First-principles data

crystal, system, functional, O-H bond length of the most positive H [Å], zero-point energy [kJ/mol], coordination number of Pd
aqueous [Pd(NO3)(OH)(H2O)2], "square planar, singlet, ligand bound by 1 O; ligand, in any protonation state: nitrate", B3LYP-D4/C-PCM with no outer waters, 0.974, 210.2, 4